| compound | functional | shortest distance to an Al atom at the transition state of the lowest-barrier hop [angstrom] | height above the topmost atom of the clean surface at the saddle point of the lowest-barrier hop [angstrom] | magnitude of the adatom's Hirshfeld spin moment at the transition state of the lowest-barrier hop [Bohr magnetons] |
|---|---|---|---|---|
| V adatom on Al(100) | r²SCAN+rVV10 | 2.52 | 1.76 | 3.51 |